Relaxed structures from a DFT study of H2 adsorbed on Al-terminated θ-CuAl2(001) precovered with 21.9 H per nm²

They can include metastable forms and reference structures, such as a clean host or a free molecule. Learned potentials proposed many of the starting structures, and made any amorphous part.

A slab (Al64Cu24H34), relaxed in rev-vdW-DF2 with the first 48 atoms held:
122
Lattice="12.0884 0 0 0 12.0884 0 0 0 25" pbc="T T F"
Al 3.979 0.957 6
Al 10.023 0.957 6
Al 0.957 2.065 6
Al 7.001 2.065 6
Al 5.088 3.979 6
Al 11.132 3.979 6
Al 2.065 5.088 6
Al 8.11 5.088 6
Al 3.979 7.001 6
Al 10.023 7.001 6
Al 0.957 8.11 6
Al 7.001 8.11 6
Al 5.088 10.023 6
Al 11.132 10.023 6
Al 2.065 11.132 6
Al 8.11 11.132 6
Cu 0 0 7.218
Cu 6.044 0 7.218
Cu 3.022 3.022 7.218
Cu 9.066 3.022 7.218
Cu 0 6.044 7.218
Cu 6.044 6.044 7.218
Cu 3.022 9.066 7.218
Cu 9.066 9.066 7.218
Al 2.065 0.957 8.435
Al 8.11 0.957 8.435
Al 5.088 2.065 8.435
Al 11.132 2.065 8.435
Al 0.957 3.979 8.435
Al 7.001 3.979 8.435
Al 3.979 5.088 8.435
Al 10.023 5.088 8.435
Al 2.065 7.001 8.435
Al 8.11 7.001 8.435
Al 5.088 8.11 8.435
Al 11.132 8.11 8.435
Al 0.957 10.023 8.435
Al 7.001 10.023 8.435
Al 3.979 11.132 8.435
Al 10.023 11.132 8.435
Cu 0 0 9.653
Cu 6.044 0 9.653
Cu 3.022 3.022 9.653
Cu 9.066 3.022 9.653
Cu 0 6.044 9.653
Cu 6.044 6.044 9.653
Cu 3.022 9.066 9.653
Cu 9.066 9.066 9.653
Al 4.225 1.203 10.986
Al 10.27 1.204 10.986
Al 1.203 1.819 10.986
Al 7.248 1.819 10.986
Al 4.841 4.226 10.986
Al 10.885 4.226 10.986
Al 1.819 4.841 10.986
Al 7.863 4.841 10.986
Al 4.226 7.248 10.986
Al 10.27 7.248 10.986
Al 1.204 7.863 10.986
Al 7.248 7.863 10.986
Al 4.841 10.27 10.986
Al 10.885 10.27 10.986
Al 1.819 10.885 10.986
Al 7.863 10.885 10.986
H 3.022 0 11.166
H 9.066 0 11.165
H 0 3.022 11.165
H 6.044 3.022 11.165
H 3.022 6.044 11.165
H 9.066 6.044 11.165
H 0 9.066 11.165
H 6.044 9.066 11.165
Cu 0 0 12.245
Cu 6.044 0 12.245
Cu 3.022 3.022 12.245
Cu 9.066 3.022 12.245
Cu 0 6.044 12.245
Cu 6.044 6.044 12.245
Cu 3.022 9.066 12.245
Cu 9.066 9.066 12.245
H 3.022 0 13.59
H 9.066 0 13.582
Al 1.803 1.219 13.584
Al 7.848 1.219 13.585
Al 4.826 1.804 13.584
Al 10.87 1.803 13.585
H 6.045 3.023 13.58
H 12.085 3.025 13.578
Al 1.219 4.24 13.585
Al 7.263 4.241 13.585
Al 4.241 4.826 13.585
Al 10.285 4.825 13.585
H 3.022 6.044 13.582
H 9.066 6.044 13.581
Al 1.803 7.263 13.585
Al 7.847 7.263 13.585
Al 4.825 7.848 13.585
Al 10.869 7.847 13.585
H 0 9.066 13.58
H 6.048 9.063 13.578
Al 1.218 10.284 13.584
Al 7.262 10.285 13.585
Al 4.241 10.87 13.584
Al 10.285 10.869 13.585
H 4.463 1.441 15.089
H 10.503 1.437 15.089
H 1.429 1.593 15.084
H 7.48 1.585 15.089
H 4.607 4.458 15.089
H 10.651 4.459 15.089
H 1.585 4.607 15.089
H 7.629 4.607 15.089
H 4.46 7.481 15.089
H 10.503 7.481 15.089
H 1.437 7.63 15.089
H 7.482 7.629 15.089
H 4.615 10.495 15.084
H 10.652 10.503 15.089
H 1.581 10.648 15.09
H 7.629 10.651 15.089
H 3.325 0.288 17.388
H 2.782 11.859 17.42

A slab (Al64Cu24H34), relaxed in rev-vdW-DF2 with the first 48 atoms held:
122
Lattice="12.0884 0 0 0 12.0884 0 0 0 25" pbc="T T F"
Al 3.979 0.957 6
Al 10.023 0.957 6
Al 0.957 2.065 6
Al 7.001 2.065 6
Al 5.088 3.979 6
Al 11.132 3.979 6
Al 2.065 5.088 6
Al 8.11 5.088 6
Al 3.979 7.001 6
Al 10.023 7.001 6
Al 0.957 8.11 6
Al 7.001 8.11 6
Al 5.088 10.023 6
Al 11.132 10.023 6
Al 2.065 11.132 6
Al 8.11 11.132 6
Cu 0 0 7.218
Cu 6.044 0 7.218
Cu 3.022 3.022 7.218
Cu 9.066 3.022 7.218
Cu 0 6.044 7.218
Cu 6.044 6.044 7.218
Cu 3.022 9.066 7.218
Cu 9.066 9.066 7.218
Al 2.065 0.957 8.435
Al 8.11 0.957 8.435
Al 5.088 2.065 8.435
Al 11.132 2.065 8.435
Al 0.957 3.979 8.435
Al 7.001 3.979 8.435
Al 3.979 5.088 8.435
Al 10.023 5.088 8.435
Al 2.065 7.001 8.435
Al 8.11 7.001 8.435
Al 5.088 8.11 8.435
Al 11.132 8.11 8.435
Al 0.957 10.023 8.435
Al 7.001 10.023 8.435
Al 3.979 11.132 8.435
Al 10.023 11.132 8.435
Cu 0 0 9.653
Cu 6.044 0 9.653
Cu 3.022 3.022 9.653
Cu 9.066 3.022 9.653
Cu 0 6.044 9.653
Cu 6.044 6.044 9.653
Cu 3.022 9.066 9.653
Cu 9.066 9.066 9.653
Al 4.226 1.203 10.986
Al 10.27 1.204 10.986
Al 1.203 1.819 10.986
Al 7.248 1.819 10.986
Al 4.841 4.226 10.986
Al 10.885 4.226 10.986
Al 1.819 4.841 10.986
Al 7.863 4.841 10.986
Al 4.226 7.248 10.986
Al 10.27 7.248 10.986
Al 1.204 7.863 10.986
Al 7.248 7.862 10.986
Al 4.841 10.269 10.986
Al 10.885 10.27 10.986
Al 1.819 10.885 10.986
Al 7.863 10.885 10.986
H 3.022 0 11.166
H 9.066 0 11.165
H 0 3.022 11.165
H 6.044 3.022 11.165
H 3.022 6.044 11.166
H 9.066 6.044 11.165
H 0 9.066 11.165
H 6.044 9.066 11.165
Cu 0 0 12.245
Cu 6.044 0 12.245
Cu 3.022 3.022 12.245
Cu 9.066 3.022 12.245
Cu 0 6.044 12.245
Cu 6.044 6.044 12.245
Cu 3.022 9.066 12.245
Cu 9.066 9.066 12.245
H 3.022 -0.001 13.591
H 9.066 0 13.584
Al 1.803 1.219 13.584
Al 7.848 1.219 13.585
Al 4.826 1.804 13.584
Al 10.87 1.803 13.585
H 6.045 3.022 13.582
H 12.085 3.025 13.58
Al 1.219 4.24 13.585
Al 7.263 4.241 13.584
Al 4.241 4.826 13.584
Al 10.285 4.825 13.584
H 3.022 6.044 13.584
H 9.066 6.044 13.583
Al 1.803 7.263 13.584
Al 7.847 7.263 13.585
Al 4.825 7.849 13.585
Al 10.869 7.847 13.584
H 0 9.065 13.581
H 6.048 9.062 13.58
Al 1.218 10.284 13.584
Al 7.262 10.285 13.585
Al 4.241 10.87 13.584
Al 10.285 10.87 13.584
H 4.463 1.441 15.089
H 10.503 1.437 15.089
H 1.429 1.593 15.084
H 7.48 1.585 15.089
H 4.608 4.457 15.088
H 10.652 4.459 15.088
H 1.585 4.608 15.089
H 7.63 4.608 15.088
H 4.459 7.48 15.089
H 10.503 7.481 15.089
H 1.436 7.63 15.088
H 7.481 7.629 15.089
H 4.615 10.494 15.084
H 10.653 10.502 15.088
H 1.582 10.648 15.089
H 7.629 10.652 15.089
H 3.247 0.267 17.406
H 2.758 11.786 17.39

A slab (Al64Cu24H34), relaxed in rev-vdW-DF2 with the first 48 atoms held:
122
Lattice="12.0884 0 0 0 12.0884 0 0 0 25" pbc="T T F"
Al 3.979 0.957 6
Al 10.023 0.957 6
Al 0.957 2.065 6
Al 7.001 2.065 6
Al 5.088 3.979 6
Al 11.132 3.979 6
Al 2.065 5.088 6
Al 8.11 5.088 6
Al 3.979 7.001 6
Al 10.023 7.001 6
Al 0.957 8.11 6
Al 7.001 8.11 6
Al 5.088 10.023 6
Al 11.132 10.023 6
Al 2.065 11.132 6
Al 8.11 11.132 6
Cu 0 0 7.218
Cu 6.044 0 7.218
Cu 3.022 3.022 7.218
Cu 9.066 3.022 7.218
Cu 0 6.044 7.218
Cu 6.044 6.044 7.218
Cu 3.022 9.066 7.218
Cu 9.066 9.066 7.218
Al 2.065 0.957 8.435
Al 8.11 0.957 8.435
Al 5.088 2.065 8.435
Al 11.132 2.065 8.435
Al 0.957 3.979 8.435
Al 7.001 3.979 8.435
Al 3.979 5.088 8.435
Al 10.023 5.088 8.435
Al 2.065 7.001 8.435
Al 8.11 7.001 8.435
Al 5.088 8.11 8.435
Al 11.132 8.11 8.435
Al 0.957 10.023 8.435
Al 7.001 10.023 8.435
Al 3.979 11.132 8.435
Al 10.023 11.132 8.435
Cu 0 0 9.653
Cu 6.044 0 9.653
Cu 3.022 3.022 9.653
Cu 9.066 3.022 9.653
Cu 0 6.044 9.653
Cu 6.044 6.044 9.653
Cu 3.022 9.066 9.653
Cu 9.066 9.066 9.653
Al 7.05 8.05 10.721
Al 4.907 4.142 10.89
Al 10.216 7.191 10.938
Al 4.22 1.186 10.971
Al 10.272 1.164 10.952
Al 1.2 1.809 10.971
Al 7.268 1.771 10.976
Al 10.916 4.203 10.952
Al 1.805 4.84 10.965
Al 7.801 4.778 11.025
Al 4.153 7.24 10.96
Al 1.19 7.864 10.971
Al 10.903 10.245 10.96
Al 4.804 10.299 10.982
Al 1.81 10.887 10.98
Al 7.86 10.897 10.988
H 3.009 0.007 11.201
H 9.053 0 11.217
H 0.027 3.026 11.21
H 0.006 9.063 11.212
H 6.186 3.08 11.285
H 2.974 6.052 11.282
H 8.972 6.023 11.447
H 5.984 9.14 11.395
Cu 3.017 3.014 12.224
Cu 9.142 2.954 12.225
Cu 5.964 6.084 12.185
Cu 9.059 9.057 12.208
Cu 12.08 12.087 12.244
Cu 6.04 0.006 12.271
Cu 12.069 6.044 12.263
Cu 2.998 9.089 12.267
H 8.133 4.058 12.8
Al 8.022 7.03 13.018
Al 3.998 4.934 13.321
H 3.047 0.038 13.624
Al 1.791 1.223 13.576
Al 7.854 1.215 13.601
Al 4.833 1.84 13.556
Al 10.866 1.764 13.599
H 0.004 2.994 13.598
H 6.162 2.981 13.56
Al 1.187 4.232 13.581
Al 10.329 4.787 13.579
Al 1.699 7.359 13.595
Al 4.8 7.899 13.565
Al 10.84 7.859 13.579
H 0.038 9.023 13.578
Al 1.197 10.32 13.588
Al 7.265 10.265 13.573
Al 4.235 10.884 13.594
Al 10.273 10.861 13.555
H 9.051 12.06 13.6
H 3.005 6.191 13.748
H 6.121 8.994 13.662
H 9.056 5.987 13.847
Al 6.5 4.572 14.061
H 4.83 4.575 14.751
H 10.659 10.454 15.046
H 10.544 1.379 15.109
H 1.455 1.607 15.084
H 4.499 1.593 15.093
H 7.557 1.6 15.114
H 10.574 4.358 15.094
H 1.641 4.573 15.072
H 4.632 7.435 15.085
H 10.499 7.526 15.098
H 1.414 7.624 15.139
H 4.613 10.502 15.095
H 7.671 10.581 15.081
H 1.559 10.676 15.096
H 7.434 4.705 15.33
H 7.319 7.561 15.79
H 8.063 7.699 15.781

A slab (Al64Cu24H34), relaxed in rev-vdW-DF2 with the first 48 atoms held:
122
Lattice="12.0884 0 0 0 12.0884 0 0 0 25" pbc="T T F"
Al 3.979 0.957 6
Al 10.023 0.957 6
Al 0.957 2.065 6
Al 7.001 2.065 6
Al 5.088 3.979 6
Al 11.132 3.979 6
Al 2.065 5.088 6
Al 8.11 5.088 6
Al 3.979 7.001 6
Al 10.023 7.001 6
Al 0.957 8.11 6
Al 7.001 8.11 6
Al 5.088 10.023 6
Al 11.132 10.023 6
Al 2.065 11.132 6
Al 8.11 11.132 6
Cu 0 0 7.218
Cu 6.044 0 7.218
Cu 3.022 3.022 7.218
Cu 9.066 3.022 7.218
Cu 0 6.044 7.218
Cu 6.044 6.044 7.218
Cu 3.022 9.066 7.218
Cu 9.066 9.066 7.218
Al 2.065 0.957 8.435
Al 8.11 0.957 8.435
Al 5.088 2.065 8.435
Al 11.132 2.065 8.435
Al 0.957 3.979 8.435
Al 7.001 3.979 8.435
Al 3.979 5.088 8.435
Al 10.023 5.088 8.435
Al 2.065 7.001 8.435
Al 8.11 7.001 8.435
Al 5.088 8.11 8.435
Al 11.132 8.11 8.435
Al 0.957 10.023 8.435
Al 7.001 10.023 8.435
Al 3.979 11.132 8.435
Al 10.023 11.132 8.435
Cu 0 0 9.653
Cu 6.044 0 9.653
Cu 3.022 3.022 9.653
Cu 9.066 3.022 9.653
Cu 0 6.044 9.653
Cu 6.044 6.044 9.653
Cu 3.022 9.066 9.653
Cu 9.066 9.066 9.653
Al 4.226 1.203 10.986
Al 10.27 1.204 10.986
Al 1.203 1.819 10.986
Al 7.248 1.819 10.986
Al 4.841 4.226 10.986
Al 10.885 4.226 10.986
Al 1.819 4.841 10.986
Al 7.863 4.841 10.986
Al 4.226 7.248 10.986
Al 10.27 7.248 10.986
Al 1.204 7.863 10.986
Al 7.248 7.863 10.986
Al 4.841 10.27 10.986
Al 10.885 10.27 10.986
Al 1.819 10.885 10.986
Al 7.863 10.885 10.986
H 3.022 0 11.166
H 9.066 0 11.165
H 0 3.022 11.165
H 6.044 3.022 11.165
H 3.022 6.044 11.165
H 9.066 6.044 11.165
H 0 9.066 11.165
H 6.044 9.066 11.165
Cu 0 0 12.245
Cu 6.044 0 12.245
Cu 3.022 3.022 12.245
Cu 9.066 3.022 12.245
Cu 0 6.044 12.245
Cu 6.044 6.044 12.245
Cu 3.022 9.066 12.245
Cu 9.066 9.066 12.245
H 3.023 0 13.589
H 9.067 0 13.582
Al 1.804 1.219 13.584
Al 7.848 1.219 13.584
Al 4.826 1.804 13.584
Al 10.87 1.803 13.585
H 6.045 3.022 13.58
H 12.086 3.025 13.579
Al 1.219 4.24 13.585
Al 7.263 4.241 13.585
Al 4.241 4.826 13.585
Al 10.285 4.825 13.585
H 3.022 6.044 13.582
H 9.066 6.044 13.581
Al 1.803 7.263 13.585
Al 7.848 7.263 13.585
Al 4.825 7.848 13.585
Al 10.87 7.847 13.585
H -0.001 9.066 13.58
H 6.047 9.063 13.579
Al 1.218 10.284 13.584
Al 7.262 10.285 13.585
Al 4.241 10.87 13.584
Al 10.285 10.869 13.585
H 4.464 1.44 15.089
H 10.504 1.437 15.089
H 1.43 1.591 15.085
H 7.481 1.585 15.089
H 4.608 4.458 15.089
H 10.651 4.459 15.089
H 1.585 4.607 15.089
H 7.63 4.607 15.089
H 4.46 7.481 15.089
H 10.503 7.481 15.089
H 1.437 7.63 15.089
H 7.481 7.629 15.089
H 4.616 10.498 15.085
H 10.652 10.504 15.089
H 1.582 10.648 15.089
H 7.629 10.651 15.089
H 3.397 0.015 17.399
H 2.647 12.066 17.414
